Simulation summary

We ran r2SCAN+rVV10 on wurtzite GaN co-doped with Ca (8.33% of cation sites) and Hf (8.33% of cation sites) ((0001) film, in-plane biaxial strain +2%, a single quasi-random Ga40Ca4Hf4N48 configuration) and found that its effective coordination number of Ga is 3.9, its mean bond length around Ga is 1.970 Å, its effective coordination number of Ca is 4.0, its mean bond length around Ca is 2.290 Å, its effective coordination number of Hf is 4.1 and its mean bond length around Hf is 2.073 Å.
When vacancy-compensated Hf-doped GaN in the layered hexagonal phase, kept flat, with 6.25% Hf and 2.08% vacancies per cation site (σ = 0, single SQS configuration, Ga44Hf3N48) is calculated with r2SCAN+rVV10, the effective coordination number of Ga is 3.5, the mean bond length around Ga is 1.937 Å, the effective coordination number of Hf is 4.5, the mean bond length around Hf is 2.073 Å, the effective coordination number of N is 3.5 and the mean bond length around N is 1.945 Å.
We ran r2SCAN+rVV10 on sphalerite-structure GaN:Sc (37.5 at.% of cations) (σ = 0, single SQS configuration, Ga30Sc18N48) and found that its effective coordination number of Ga is 4.0, its mean bond length around Ga is 1.964 Å, its effective coordination number of Sc is 4.0, its mean bond length around Sc is 2.076 Å, its effective coordination number of N is 3.9 and its mean bond length around N is 1.999 Å.
When wurtzite-type GaN with dysprosium substituted on 16.7% of the cation sites (σ = 0, single SQS configuration, Ga40Dy8N48) is calculated with r2SCAN+rVV10, the effective coordination number of Ga is 4.0, the mean bond length around Ga is 1.959 Å, the effective coordination number of Dy is 4.0, the mean bond length around Dy is 2.219 Å, the effective coordination number of N is 3.7 and the mean bond length around N is 1.978 Å.